Simulation summary

Na2Ba intermetallic [P6_3/mmc]
functional: PET-OMAD-S (machine-learned potential)
lowest Γ-point phonon frequency excluding acoustic modes (imaginary reported as negative): 21.75 cm-1

Ca2GaIO6 [R3]
functional: PBEsol
remark: doubtful
directional harmonic mean hole mass ⟨1/m_h*⟩⁻¹: 3.240 m_0

Nb3Co intermetallic [Fm-3m]
functional: PBEsol
DOS within ~0.2 eV of E_F: 0.850 states/eV per atom
⟨v_F⟩: 3.051 10⁵ m/s
modulus of rigidity (Hill average): 82.27 GPa
polycrystalline Young's modulus (Hill): 217.2 GPa
elastic stiffness coefficient c11: 337.9 GPa
elastic stiffness coefficient c12: 132.7 GPa

TiNb2Cr [P4/mmm]
functional: HSE06
remark: doubtful: the cell is unstable against strain in DFT
elastic stiffness coefficient c44: 39.98 GPa
Poisson's ratio (Voigt–Reuss–Hill average): 0.359
longitudinal acoustic velocity (polycrystalline average): 5.682 km s⁻¹
polycrystalline transverse sound velocity: 2.666 km s⁻¹
Debye characteristic temperature from elastic data: 354.2 K

KAlO2 (potassium aluminum oxide) [Pna2_1]
functional: TM
theoretical E_g^dir: 3.991 eV

WFeCoSi (tungsten iron cobalt silicide) [F-43m]
functional: PET-OMat-S (machine-learned potential)
longitudinal acoustic velocity (polycrystalline average): 5.476 km s⁻¹
polycrystalline transverse sound velocity: 2.391 km s⁻¹
Debye characteristic temperature from elastic data: 348.2 K

TaAg2 intermetallic [Cmcm]
functional: PBEsol
electron-phonon resistivity at 300 K: 35.2 μΩ cm

Zr3STe3Se2 [P1]
functional: HISS
remark: doubtful
theoretical E_g^dir: 1.465 eV

ordered Sn0.25Ge0.75 [R-3m], +3% [11-20] uniaxial strain
functional: HSE12
volume: 26.1 A^3/atom

Cd2Be2STe3 [P3m1]
functional: revM11
theoretical E_gap: 5.58 eV

Al3PSb2 [P3m1], cell parameters taken from Ga3PSb2
functional: HISS+SOC
theoretical E_g^dir: 0.809 eV

ScAgPdIn [F-43m]
functional: HSE06
theoretical E_gap: 0.00 eV